First-principles data

With RPBE//rev-vdW-DF2, we obtain for an adlayer of PF3 on Si-terminated IrSi(011) (axes b < a < c) (cell cross-section 1.57 nm^2) (remark: not checked against measurements; the surface itself rearranges; at best metastable in rev-vdW-DF2; a forced packing, past saturation) an E_ads per adsorbate at 6.4 nm⁻² (average, negative = bound) of 0.30 eV.
With r2SCAN-D4//ωB97X-D3(BJ), we obtain for the gas-phase ion-pair formation e⁻ + MoCp(allyl) → MoCp⁺ + allyl⁻ + e⁻ (remark: not checked against measurements; a ground state's spin is unsure) a reaction threshold energy from thermochemistry at 0 K of 9.02 eV.
Calculations on P42/nmc tetragonal Hf0.5Zr0.5O2 containing 12.5% aluminum and 6.25% tungsten on the metal sites (relaxed lattice parameters and positions (zero stress), one Hf13Zr13Al4W2O64 SQS, no configurational averaging) with r2SCAN+rVV10 (remark: this method missed its lab check; the tetragonal cell is distorted, and is tetragonal only on average) yield a mean strain-clamped static permittivity, electronic plus ionic of 30.0, a lowest principal low-frequency permittivity at constant strain, electronic plus ionic of 18.4, an intermediate principal component of the static permittivity tensor (clamped) of 29.9 and a highest principal component of the static clamped-strain permittivity of 41.8.
Calculations on Si2Cl6 adsorbed on amorphous SiO2 with 4.1 OH per nm² (1.45 nm² cell) with transition-state theory on rev-vdW-DF2//r2SCAN+rVV10 (remark: not checked against measurements; one patch of a glass that a learned potential made; the slab has a lower form) yield an E_a(molecular desorption, 250 °C) in the Arrhenius rate law of 0.58 eV, a 150 °C rate constant for desorption as the intact molecule, as log10(k/s⁻¹) of 10.0, a 250 °C rate constant for desorption as the intact molecule, as log10(k/s⁻¹) of 11.4, a 350 °C rate constant for desorption as the intact molecule, as log10(k/s⁻¹) of 12.3 and a 450 °C rate constant for desorption as the intact molecule, as log10(k/s⁻¹) of 12.9.
With HISS + one-dimensional multiphonon theory with HSE06 coupling, we obtain for interstitial H in HfO2 [Pca21] (net spin 1 μB at charge 0 and 0 μB at charge -1, in a metastable form at charge 0) (remark: one charge is never the lowest (negative U); from an extrapolated curve; other routes probably dominate; near or past the s-wave limit, so it only shows fast capture; such values missed their lab check badly, and real capture can be far faster) a σ_p (direct multiphonon, 300 K, q = -1) of 2.8e-16 cm².
Calculations on an O atom (bonded to 3 Ga and 1 Zn at 1.91 to 2.15 Å) in a-In–Ga–Zn–O with cation ratio In:Ga:Zn = 1:2:1 (sample 4, generated by quenching, no defect introduced) with r2SCAN with semicore states (remark: such values missed their lab check; a learned potential made the glass) yield an electric quadrupole coupling constant C_Q of the O-17 nucleus of -3.19 MHz.
With CCSD(T)//ωB97X-D3(BJ), we obtain for dissociative ionization of gas-phase IrH2Cl by electron impact to give IrH2⁺ + Cl + 2e⁻ (remark: not checked against measurements) a reaction threshold energy from thermochemistry at 0 K of 12.16 eV.
With HSE06 on r2SCAN geometries, we obtain for a Ga atom (bonded to 4 O at 1.81 to 1.88 Å) (the lower in coupling of 2 such) in a-In–Ga–Zn–O with cation ratio In:Ga:Zn = 3:1:2 (sample 4, generated by quenching, no defect introduced) (remark: such values missed their lab check; a learned potential made the glass) a ⁷¹Ga NMR quadrupolar coupling parameter C_Q of 13.8 MHz.
Calculations on the reaction Si-C + H2O → Si-OH + H-C of one molecule with one Si-C bond in amorphous hydrogenated silicon carbonitride (a-SiCN:H) containing 21 at.% hydrogen (Si46N32C26H28 model) (at one 1.92 Å bond picked for a low transition state, with the attacked Si bonded to 1 H, 1 N and 2 C, and the leaving C to 1 H and 3 Si at angles of 97°, 112° and 133° to the bond) with r2SCAN+rVV10 (remark: the glass is a bond-switching model; other bonds change too; this glass's gap and easiest reactions may be those of defects) yield a zero-point correction to E_TS, with the free gas and the empty glass as reference of 0.09 eV.
Calculations on a lone Ru ad-atom on Nb(100) with transition-state theory on RPBE with r2SCAN+rVV10's prefactor (remark: the same calculation in r2SCAN+rVV10 missed its lab check on barriers) yield a hop frequency per pathway in the easiest direction at 25 °C of 2.9e-13 s⁻¹, a hop frequency per pathway in the easiest direction at 100 °C of 3.2e-08 s⁻¹, a hop frequency per pathway in the easiest direction at 250 °C of 0.018 s⁻¹ and a hop frequency per pathway in the easiest direction at 400 °C of 28 s⁻¹.
With r2SCAN, we obtain for Ru [P63/mmc, #194] (under uniaxial tension along [0001], all other stress components relaxed) (remark: past the first instability in r2SCAN) a length of the most stretched Ru–Ru bond at 7.5% tensile strain of 2.760 Å, a length of the most stretched Ru–Ru bond at 10% tensile strain of 2.801 Å, a length of the most stretched Ru–Ru bond at 12.5% tensile strain of 2.843 Å, a length of the most stretched Ru–Ru bond at 15% tensile strain of 2.885 Å, a length of the most stretched Ru–Ru bond at 17.5% tensile strain of 2.927 Å and a length of the most stretched Ru–Ru bond at 20% tensile strain of 2.969 Å.
With PBE0-D3(BJ)/SMD//B3LYP-D4, we obtain for Ge–O bond cleavage in GeCl3-OGeH3 (a cluster model of GeO2) by HF in aqueous solution (3 extra explicit H2O, [etchant] = 1 M, associative pathway) (remark: this method missed its lab check) a Gibbs energy ΔG of the post-reactive complex relative to the reactants at infinite separation (25 °C) of 18.6 kJ mol⁻¹.